DFT results

| Crystal | Space group | System | Method | Remark | ΔEf [eV per atom] |
|---|---|---|---|---|---|
| GeSc2Te4 | I-4m2, No. 119 | - | LAK | doubtful: it includes the strain energy of another functional's geometry | -0.77 |
| Pb3Sn2CdS6 | C2/m, No. 12 | - | PET-OMAD-S (machine-learned potential) | - | -0.51 |
| BaLaO6I | P312, No. 149 | - | WC | - | -1.81 |
| Ti5Mg4 | I4/mmm, No. 139 | - | DFT-PBEsol | - | 0.17 |
| AuCuIn2Si4 | P3m1, No. 156 | - | DFT (LDA) | doubtful: it includes the strain energy of another functional's geometry | 0.26 |
| In3AlP2Sb2 | Amm2 | - | DFT-r2SCAN | - | -0.29 |
| Au2CuGa | P4/mmm, No. 123 | - | PET-OMat-S (machine-learned potential) | - | -0.11 |
| ZrAu3 | Pmmn, No. 59 | - | DFT-r2SCAN | - | -0.55 |
| ZrTi3Se6Te2 | P3m1, No. 156 | - | rev-vdW-DF2 | - | -1.09 |
| AgCu2AsS4 | Pmn21, No. 31 | - | MACE-MPA-0 (machine-learned potential) | - | -0.17 |
| hexagonal ZrRuAs | - | - | DFT-PBEsol | - | -0.90 |
| Ba2AgCu4Sb3 | P-4m2, No. 115 | - | PET-OMat-S (machine-learned potential) | - | -0.41 |
| Ca4SbAsBr2 | I-4m2, No. 119 | - | DFT-r2SCAN | - | -1.76 |
| Sr2PtPdPb4 | Amm2, No. 38 | - | vdW-DF-C09 | doubtful: it includes the strain energy of another functional's geometry | -0.56 |
| VMo3B4 | Cmc21 | Cmc21 order with 50% unlike pairs | DFT (LDA) | doubtful: it includes the strain energy of another functional's geometry | -0.65 |
| C14H8Se2 | P21/c | - | HSE06+D3(BJ) | - | 0.08 |